Simulation summary

With LAK on r²SCAN geometries, we obtain for an O atom (bonded to 2 In and 1 Zn at 2.00 to 2.05 Å) in amorphous indium gallium zinc oxide with an atomic ratio of In:Ga:Zn = 1:1:2 (non-defective cell, melt-quench realization 5) (remark: such values missed their lab check; a learned potential made the glass; the sign means little, as η is near 1) a ¹⁷O quadrupole coupling constant (C_Q) of 2.33 MHz.
With DD-PBE0, we obtain for H interstitial in amorphous In-Ga-Zn-O (In:Ga:Zn = 4:2:3) (number of atoms: 168, sample index: 5, Fermi level: CBM, reference: ½H2) (remark: a learned potential made the glass; not checked against measurements; includes a lasting rearrangement of the glass) an energy of formation at the most favourable site as a hydroxyl group with two neighbouring trapped electrons (charge -1) of 0.05 eV.
With PBEsol ΔSCF on r²SCAN geometries, we obtain for C_Si in β-Si3N4 (charge -2, atom: N with 1 C at 1.51 Å and 2 Si at 1.71 to 1.72 Å, 1.5 Å from the defect) (remark: such values missed their lab check) a N 1s binding energy shift with respect to the corresponding site in the pristine bulk of -1.32 eV and a N 1s BE shift referenced to the mean over N sites in the pristine host of -1.23 eV.
With r²SCAN, we obtain for an O atom (bonded to 1 In, 1 Ga and 2 Zn; 3.65 Å from the defect) at interstitial H (charge -1; as a hydroxyl; nearest metals Zn at 2.4 Å, Zn at 2.4 Å, In at 2.6 Å, In at 2.7 Å and In at 2.9 Å) in amorphous In-Ga-Zn oxide (In:Ga:Zn = 3:1:2) (remark: such values missed their lab check; a learned potential made the glass; the structure isn't a minimum in HSE06; it may ionize in a larger cell; metals trap two of the electrons, and in HSE06 such forms are almost never as stable as charge +1; includes a lasting rearrangement of the glass) a ¹⁷O quadrupole coupling constant (C_Q) of 3.21 MHz and a η (EFG) of 0.83.
With r²SCAN+rVV10//rev-vdW-DF2, we obtain for CH3CH2CH on δ-Ni2Si(100), Ni-terminated, in the b < a < c axis setting (remark: the same calculation in rev-vdW-DF2 missed its lab check) a formation energy relative to CH4(g) and H2(g) of 2.24 eV.
Calculations on copper diffusion via vacancies in orthorhombic NiSi (Pnma, no. 62) (Ni-site species + V_Ni pair, cell setting with b < a < c) with PBEsol on r²SCAN geometries (remark: the same calculation in r2SCAN missed its lab check) yield an extrinsic diffusion activation energy (fixed vacancy concentration) of 2.40 eV.
With HISS + one-dimensional multiphonon theory with HSE06 coupling, we obtain for interstitial H in 4H-SiC (P63mc) (net spin 0 μB at charge +1 and 1 μB at charge 0) (remark: one charge is never the lowest (negative U); one vibration describes it poorly; from an extrapolated curve; other routes probably dominate; such values missed their lab check badly, and real capture can be far faster) an electron capture cross-section σ_n at 300 K via direct multiphonon emission, defect charge q = +1 before capture of 7.7e-16 cm².
Calculations on CH2CHCHCCH2 on Mo(111) with optB88-vdW//rev-vdW-DF2 (remark: the same calculation in rev-vdW-DF2 missed its lab check on binding energies) yield a ΔG of adsorption at 200 °C and a pressure of 10 Pa, harmonic adsorbate model of -2.12 eV, a ΔG of adsorption at 300 °C and a pressure of 10 Pa, harmonic adsorbate model of -1.82 eV and a ΔG of adsorption at 400 °C and a pressure of 10 Pa, harmonic adsorbate model of -1.52 eV.
With r²SCAN, we obtain for HfO2:Er (Pca2₁, 12.5% cation-site substitution, 3.12% of O sites vacant for charge balance) (σ = 0, single SQS configuration, Hf28Er4O62) (remark: not checked against measurements; 4f levels left out) a theoretical bandgap energy (counting any defect levels) of 4.3 eV.
Calculations on wurtzite Al0.67Sc0.33N:Si with 12.5% cation-site substitution and 4.17% of cation sites vacant for charge compensation (cell and ions relaxed to zero stress, one Al24Sc16Si6N48 SQS cell, single ferroelectric domain) with r²SCAN+rVV10 (remark: not checked against measurements) yield a second-order elastic constant C11 of 287 GPa, a second-order elastic constant C12 of 137 GPa, a second-order elastic constant C13 of 117 GPa, a second-order elastic constant C33 of 224 GPa and a second-order elastic constant C44 of 93 GPa.
Calculations on an O atom (in C4H10AlO4; bonded to C and Al; accepting an H bond from O) of the adsorbed product of the step O-AlMe(OiPr)* + O3 → O-Al(OiPr)(OOOMe)* (earlier: AlMe2(OiPr) monomer binds at O-H and loses Me as CH4) on OH-terminated α-cristobalite SiO2(101) bearing 4.9 single Si–OH groups per square nanometer (at a coverage of 0.61/nm²) with r²SCAN ΔSCF on r²SCAN+rVV10 geometries (remark: not checked against measurements; the product may have lower forms) yield a ΔE_B(O 1s) relative to gas-phase Al(CH3)2(OiPr) (O bonded to C and Al) of 0.29 eV, an initial-state part of the O 1s shift (relative to O bonded to C and Al in gaseous AlMe2(OiPr)) of 0.89 eV and a final-state (screening) part of the O 1s shift (relative to O bonded to C and Al in gaseous AlMe2(OiPr)) of -0.60 eV.
Calculations on the product complex of the gas-phase protolysis Ti(N(CH3)2)4 + HCl → Ti(N(CH3)2)3Cl + HN(CH3)2 (2S+1 = 1) with ωB97M-V//ωB97X-D3(BJ) (remark: not checked against measurements) yield a H_rel (298 K, separated reactants as zero) of -139.0 kJ mol⁻¹.
With HSE, we obtain for a C_Al-V_O pair in α-Al2O3 (charge 0, spin 1/2, about C1 symmetry, nucleus: O with 4 Al at 1.80 to 2.03 Å, 2.41 Å from the atom with the most spin) (remark: this charge is never the stable one) a ¹⁷O A-tensor eigenvalue of smallest magnitude of -9.68 MHz, a ¹⁷O principal hyperfine coupling constant (middle by magnitude) of -10.0 MHz, a ¹⁷O A-tensor eigenvalue of largest magnitude of -29.2 MHz and an A_iso^core(¹⁷O) of 4.85 MHz.
With r²SCAN+rVV10, we obtain for one HF molecule in amorphous Si40C44H60 (SiC:H, [H] = 42 at.%) (single-cell bottleneck, ring: 9 Si + 9 C, centre to nearest atom of unperturbed glass: 1.58 Å, shortest contact: H–H 1.51 Å) (remark: not checked against measurements; the glass is a bond-switching model) a permeation activation energy E_P (maximum along the most favorable pathway through the glass, measured from the free gas) of 0.69 eV, an E_a for diffusion (highest transition state on the easiest route through the glass vs. the most stable site) of 1.12 eV and a permeation-barrier zero-point correction ΔE_ZPE of 0.07 eV.
Calculations on the gas-phase dissociative electron attachment e⁻ + Zn(acac)2 → Zn(acac)⁻ + acac (acac: acetylacetonato) with ωB97M-V//ωB97X-D3(BJ) (remark: not checked against measurements) yield a thermochemical reaction threshold ΔE(0 K) of 2.90 eV.
Calculations on the reaction O-H* + HfCl4 → O-HfCl3* + HCl at a full inhibitor layer of bis(dimethylamino)dimethylsilane (bound by SiMe2(NMe2)2 + 2 H* → SiC4H13N* + C2H7N; 2.0 per nm²), less one molecule per cell, on amorphous WO3 with 4.1 OH/nm² (model of the native oxide on W) (slab cell with a surface area of 1.46 nm²) with r²SCAN+rVV10 (remark: an unconfirmed saddle; one patch of a glass that a learned potential made) yield a length of the reacting H–Cl bond in the transition-state structure of 1.54 Å, a length of the reacting Hf–O bond in the transition-state structure of 2.08 Å, a length of the reacting O–H bond in the transition-state structure of 1.21 Å and a length of the reacting Hf–Cl bond in the transition-state structure of 2.93 Å.
With r²SCAN+rVV10, we obtain for one H2O molecule in Si4O5N2 in the amorphous state (one cell's permeation bottleneck, inside a 6 Si/3 N/3 O ring, center 1.77 Å from the nearest original glass atom position, tightest contact 1.87 Å from H to N) (remark: a learned potential made the glass; for the intact gas, which may also react with the glass) a diffusion jump length λ of 2.1 Å, a net displacement of the most displaced host atom in the barrier-crossing event of 0.6 Å, a single-hop migration barrier from the shallower site (coarser settings) of 0.03 eV and a ΔE‡ for that one hop from the deeper to the shallower site (coarser settings) of 0.69 eV.
With r²SCAN + spin-orbit coupling, we obtain for orthorhombic Sc3OsC4 (Immm, no. 71) (relaxed using the r2SCAN functional, a the shortest axis and c the longest) a v_F (Fermi-surface average) of 4.19 ×10⁵ m/s.
Calculations on P_O in monoclinic InGaZnO4 (P2/m, no. 10) (Ga and Zn ordered in rows, charge +2, spin 1/2, on the O site with 2 Ga and 2 Zn at a mean 2.03 Å, about C1 symmetry, nucleus: Ga with 4 O at 1.85 to 2.18 Å and 1 P at 2.32 Å, 2.32 Å from the atom with the most spin) with HSE (remark: this charge is never the stable one) yield a C_Q(⁶⁹Ga) of 24.4 MHz, a quadrupole asymmetry parameter of 0.61, an integrated spin magnetization in the atom's Voronoi volume of 0.025 electrons, a site-projected net spin of s character (PAW sphere) of 0.001 electrons, a p-projected spin magnetization within the atom's PAW sphere of 0.007 electrons and an integrated d spin density inside the atomic PAW sphere of 0.006 electrons.
With HSE06 on r²SCAN+rVV10 geometries, we obtain for wurtzite GaN doped with 33.3% In on the cation sites ((0001) film, ε_xx = ε_yy = -3%, single SQS cell (Ga32In16N48), lowest unconstrained switching pathway found, 48 f.u. switched) a theoretical bandgap energy (at the transition state) of 2.2 eV.
Calculations on gaseous Mg(EtCp) (name: (ethylcyclopentadienyl)magnesium) with ωB97M-V without VV10//ωB97X-D3(BJ) yield a μ of 0.56 D.
Calculations on SiH2CH3 on Co(0001) with optB88-vdW//rev-vdW-DF2 (remark: the same calculation in rev-vdW-DF2 missed its lab check) yield a formation energy (gas-phase references: CH4, SiH4, H2) of -1.39 eV.
With RPBE//rev-vdW-DF2, we obtain for the reaction AlH(Cp)* → AlH* + (Cp)* on Al/Ni-terminated NiAl(110) (remark: the barrier may be too low, as DFT didn't follow the whole path) a transition-state energy relative to the adsorbed reactant of 1.78 eV.
With r²SCAN+rVV10, we obtain for wurtzite AlN with Er on 8.33% of the cation sites (stress-free, one quasi-random Al44Er4N48 cell) (remark: this method missed its lab check) an ε_∞ perpendicular to c of 4.45 and an ε_∞,∥ of 4.62.
Calculations on the gas-phase ion-pair formation e⁻ + Ca(O2CH)2 → Ca(O2CH)⁺ + O2CH⁻ + e⁻ with PBE0-D3(BJ)//ωB97X-D3(BJ) (remark: not checked against measurements) yield a thermochemical reaction threshold ΔE(0 K) of 7.72 eV.
Calculations on the reaction MoO(NH)Cl2* + H* → MoO(NH)Cl* + HCl* on Mo/N-terminated β-Mo2N(001) with harmonic transition-state theory on optB88-vdW//rev-vdW-DF2 (remark: the same calculation in rev-vdW-DF2 missed its lab check on barriers; the program warned about an electronic state; only an estimate, as no saddle converged) yield a log₁₀(k_1/s⁻¹), forward step, per site with θ = 1 for each adsorbed reactant, T = 200 °C of -11.4, a log₁₀(k_1/s⁻¹), forward step, per site with θ = 1 for each adsorbed reactant, T = 300 °C of -7.0, a log₁₀(k_1/s⁻¹), forward step, per site with θ = 1 for each adsorbed reactant, T = 400 °C of -3.8 and a log10 of the reverse rate constant in s⁻¹ at 300 °C, per site at unit coverages of 11.6.
With r²SCAN, we obtain for a Hf atom (bonded to 6 O at 2.02 to 2.45 Å and 1 Hf at 3.45 Å; 2.1 Å from the defect's centre; 3.6 Å into the amorphous HfO2 from the electrode's outer plane) at an O vacancy (4.5 Å into the amorphous HfO2 from the electrode's outer plane) in a stack of amorphous HfO2/amorphous SiO2 stack sandwiched between TiN(001) electrodes with 1.7 additional oxygen atoms/nm² (remark: one small model of the interface; a lower structure may be missing) a ground-state Bader charge of Hf of 2.26 e.
Calculations on a Ga atom (bonded to 4 O; 2.97 Å from the defect) at interstitial H (charge -1; as H on metal; nearest metals Ga at 1.6 Å, Ga at 2.8 Å, Ga at 2.9 Å, Ga at 3.0 Å and Ga at 3.2 Å) in Ga2O3 in the amorphous state with HSE06 on r²SCAN geometries (remark: such values missed their lab check; a learned potential made the glass; usually not the lowest form at this charge) yield a gallium-71 quadrupolar coupling C_Q of 23.6 MHz.
Calculations on a single HF molecule on freestanding graphene with a pore formed by removing one six-carbon ring and substituting N for the 6 edge atoms with RPBE-D3(0) on r²SCAN+rVV10 geometries (remark: r2SCAN+rVV10 missed its lab check on the few such cases measured) yield a ΔE_ads in the physisorption well (negative when bound) of -0.510 eV.
With B2GP-PLYP-D3(BJ)//ωB97X-D3(BJ), we obtain for the gas-phase dissociative electron attachment e⁻ + GaMe3(NH3) → GaMe2(NH3)⁻ (as loosely held pieces) + CH3 (remark: not checked against measurements) a thermochemical reaction threshold ΔE(0 K) of 2.72 eV.
With LAK + Landauer transport, we obtain for the Σ57 (871)[-111] symmetric tilt grain boundary in bcc Ta (remark: the same calculation in r2SCAN missed its lab check) an AR of 0.486 fΩ m², an electron reflection coefficient R (mean) of 44.2 % and a Landauer conductance per unit area of 0.9100 ×10¹⁵ S/m².
With harmonic transition-state theory on optB88-vdW//rev-vdW-DF2, we obtain for SiCl4* → SiCl3* + Cl* on Si-terminated HfSi(210) (b < c < a) (remark: the same calculation in rev-vdW-DF2 missed its lab check on barriers; the saddle is mainly another motion than the bond's breaking) a log10 k_f(200 °C) in s⁻¹ of 9.8, a log10 k_f(300 °C) in s⁻¹ of 10.3, a log10 k_f(400 °C) in s⁻¹ of 10.6, a log10 of the reverse rate constant in s⁻¹ at 300 °C, per site at unit coverages of -9.8 and a log10 of the reactive uptake coefficient per gas-surface collision at T = 300 °C of -0.1.